Crystal & Case & Functional & Remark & Half the slab's total excess 2D stress along the 5.06 Å lattice vector (tensile positive) [N/m] & Excess stress per surface transverse to the 5.06 Å cell edge (positive values tensile) [N/m] & Magnitude of the excess shear stress per face along the 5.06 Å cell edge [N/m] \\
\hline
slab model of the orthorhombic Pca21 ZrO$_2$ (001) surface (free-standing, 6 cation layers) & polar axis along c, clean surfaces, labeled by the as-cut polarization & r²SCAN+rVV10 & not checked against measurements; the film left that phase as it relaxed, and what it became depends on the search & 0.82 & 4.58 & 5.12 \\